r²SCAN run on LiFeP (space group P4/nmm, #129), at 1.5 GPa finished: calculated band gap = 0.00 eV
HSE06 run on MgB4 (space group Pnma, #62) finished: calculated band gap = 0.69 eV
GW (G0W0@r2SCAN) run on C16H11BrO (space group P1) finished: calculated band gap = 4.14 eV
evGW0@r2SCAN run on Na5CoSeO2 (space group P4/mmm, #123) finished: calculated band gap = 1.16 eV